According to ωB97X-D3(BJ), gaseous SnCl2(NCMe)⁺ (doublet, cation of: (acetonitrile)dichlorotin) has a distance between the central Sn atom and a coordinating Cl atom of 2.277 Å, a Sn–N interatomic distance of 2.198 Å, a Cl–Sn–Cl valence angle of 115 degrees and a θ_Cl-Sn-N of 98 degrees. At the ωB97X-D3(BJ) level, gaseous SnCl(NMe2)2⁻ (singlet, anion of: chlorobis(dimethylamido)tin) shows a Sn–Cl interatomic distance of 2.528 Å, a distance between the central Sn atom and a coordinating N atom of 2.108 Å, a narrowest Cl–Sn–N angle of 94 degrees, a widest Cl–Sn–N angle of 96 degrees and a N–Sn–N valence angle of 95 degrees. At the ωB97X-D3(BJ) level, the exchange reaction SnCl4(g) + Al(CH3)3(g) → Sn(CH3)Cl3(g) + Al(CH3)2Cl(g) shows a R_Sn–Cl (reacting bond in reactant 1) of 2.28 Å, a Mayer bond order in reactant 1 of the Sn–Cl bond involved in the reaction of 1.04, a net charge on the Sn atom in reactant 1 by Hirshfeld partitioning of 0.56 e, an Al–C bond length (reacting bond, second reactant) of 1.96 Å, a Mayer bond order of the second reactant's reacting aluminum–carbon bond of 1.05 and a Hirshfeld charge on Al in the second reactant of 0.59 e. At the ωB97X-D3(BJ) level, the initial complex formed between SnCl4 and CH3OH in the gas phase before protolytic cleavage to Sn(CH3O)Cl3 and HCl (spin-zero state) shows a r(Sn–Cl) of the scissile bond of 2.30 Å, a Mayer bond order of the Sn–Cl bond broken in the reaction of 0.97, a r(H–O) of the scissile bond of 0.97 Å, a Mayer bond order of the H–O bond broken in the reaction of 0.95, a Sn–O separation for the bond created by the reaction of 2.39 Å and a Sn-O MBO (bond formed on reaction) of 0.27. At the ωB97X-D3(BJ) level, a ligand-exchange intermediate for SnCl2(g) + Al(CH3)3(g) → Sn(CH3)Cl(g) + Al(CH3)2Cl(g) (singlet state, after bond formation but before bond cleavage) shows a r(Sn–Cl) of the scissile bond of 2.57 Å, a Mayer bond order of the Sn–Cl bond broken in the reaction of 0.53, a r(Al–C) of the scissile bond of 2.15 Å, a Mayer bond order of the Al–C bond broken in the reaction of 0.57, a Sn–C separation for the bond created by the reaction of 2.42 Å and a Sn-C MBO (bond formed on reaction) of 0.56. At the ωB97X-D3(BJ) level, the initial complex formed between SnCl2 and N2H4 in the gas phase before protolytic cleavage to Sn(NH2NH)Cl and HCl (spin-zero state) shows a r(Sn–Cl) of the scissile bond of 2.41 Å, a Mayer bond order of the Sn–Cl bond broken in the reaction of 0.83, a r(H–N) of the scissile bond of 1.02 Å, a Mayer bond order of the H–N bond broken in the reaction of 0.98, a Sn–N separation for the bond created by the reaction of 2.35 Å and a Sn-N MBO (bond formed on reaction) of 0.40.